Crystal & Space group & Case & Functional & Remark & Result \\
\hline
calcium tin oxide & P2₁/c, #14 & - & GGA-PBEsol & - & lattice parameter a 6.403 angstrom; b 5.522 angstrom; c 7.309 angstrom \\
Sc3Mo4 & I4/mmm & (100) surface, 4.8 Å film & AM05 & - & density of electronic states g(E) within roughly 0.2 eV on either side of the Fermi level 1.502 states/eV per atom \\
MgMnC₂O₆ & R3̄, #148 & substitutional F impurity at the O site, 1-in-18 replacement & GGA-PBEsol & - & total spin magnetic moment of the cell 14 μB; largest local magnetic moment (spin contribution) 4.322 μB \\
Ca₄IrZn & C2/c, #15 & - & MACE-MPA-0 (machine-learned potential) & without LO-TO splitting & highest optical phonon frequency at Γ 207 1/cm \\
PdPtAuZn & I4/mmm, #139 & - & DFT-LDA & doubtful: it includes the strain energy of another functional's geometry & ΔEf -0.31 eV/atom \\
ordered Mg₀.₂₅Cd₀.₇₅S & P3m1, #156 & substitutional Au impurity at the Cd site (site 1 of 3), 1-in-12 replacement & r²SCAN & doubtful: the moment doesn't fit the electron count, so bands are partly filled on this k-mesh & total spin magnetic moment of the cell 0.778 μB; largest local magnetic moment (spin contribution) 0.224 μB \\
MgIrZn2O6 & R3 & neutral Zn-on-Ir antisite, 40-atom cell & HSE & - & density of electronic states g(E) within roughly 0.4 eV on either side of the Fermi level 0.292 states/eV per atom \\
YNi₃AlB & P6/mmm, #191 & neutral interstitial C, 36-atom supercell, referenced to the pure elements & GGA-PBEsol & - & defect formation energy 2.05 eV \\
Mo₂CrMn₃ & R3̄m, #166 & - & optPBE-vdW & - & density of electronic states g(E) within roughly 0.4 eV on either side of the Fermi level 1.355 states/eV per atom \\
Ti₂Rh₉Zn & P4/mmm, #123 & neutral Ti vacancy, supercell size: 48 atoms & HSE & - & density of electronic states g(E) within roughly 0.4 eV on either side of the Fermi level 0.611 states/eV per atom \\
GaTaO4 & C2/m & (001) surface, 19.1 Å film & HSE & - & calculated Eg (direct) 5.527 eV \\
GaAl₂N₂P(112̄0) slab & P3m1, #156 & t_film = 8.3 Å & HISS & doubtful: it includes the strain energy of another functional's geometry & E_surf 0.75 J/m2 \\
SrHOBr & C2/m, #12 & - & HSE & - & mean atomic volume 21.2 Å^3/atom \\
ScAuSnS4 & Imma & - & GGA-PBEsol & - & ΔEf -0.86 eV/atom \\
Ca₂IrZn₆(0001) slab & P3̄m1, #164 & t_film = 11.9 Å & GGA-PBEsol & - & work function 4.14 eV \\
K₂TiNbO₆ & P4mm, #99 & - & r2SCAN-L & - & density of electronic states g(E) within roughly 0.4 eV on either side of the Fermi level 0.484 states/eV per atom; largest local magnetic moment (spin contribution) 0.002 μB \\
Zr₂TiVN₄ & R3m, #160 & substitutional Fe impurity at the vanadium site, 1-in-4 replacement & GGA-PBEsol & doubtful: the cells may differ in a second way, such as a distortion that only some of them made, so their differences needn't come from the stated change & density of electronic states g(E) within roughly 0.4 eV on either side of the Fermi level 0.435 states/eV per atom \\
PdZn₅(110) slab & Amm2, #38 & t_film = 3.5 Å & HSE & doubtful & density of electronic states g(E) within roughly 0.2 eV on either side of the Fermi level 0.293 states/eV per atom \\
Pt₂Au(100) slab & I4/mmm, #139 & t_film = 4.2 Å & GGA-PBEsol & - & density of electronic states g(E) within roughly 0.2 eV on either side of the Fermi level 1.649 states/eV per atom \\
ZrIrPdAl & F-43m & (110) surface, 9.0 Å film & HSE & - & work function 4.10 eV \\
ordered Ta₀.₅Nb₀.₅CrMo₄ & C2/m, #12 & - & GGA-PBEsol & - & crystal density 10.55 g/cm^3; average nearest-neighbor distance 2.689 angstrom; lattice parameter a 8.793 angstrom; b 8.786 angstrom; c 5.154 angstrom; cell angle beta (conventional cell) 115.2 degrees \\
Ta₅Mo₄Pt(110) slab & P4/mmm, #123 & t_film = 9.1 Å & GGA-PBEsol & doubtful & density of electronic states g(E) within roughly 0.2 eV on either side of the Fermi level 0.742 states/eV per atom \\
ordered SrZnIn₁.₅Ga₁.₅ & C2, #5 & - & GGA-PBEsol & - & aggregate compressional wave velocity VP 3.652 km/s; polycrystalline shear wave velocity 1.989 km/s; Debye characteristic temperature from elastic data 232.9 K \\
Fe₁₅Pd & Pm3̄m, #221 & neutral Pd antisite on the Fe site (site 4 of 4), supercell size: 32 atoms & LDA (VWN) & - & density of electronic states g(E) within roughly 0.4 eV on either side of the Fermi level 1.010 states/eV per atom; spin polarisation near the Fermi level 0.44 %; total spin magnetic moment of the cell 71.84 μB; largest local magnetic moment (spin contribution) 2.501 μB \\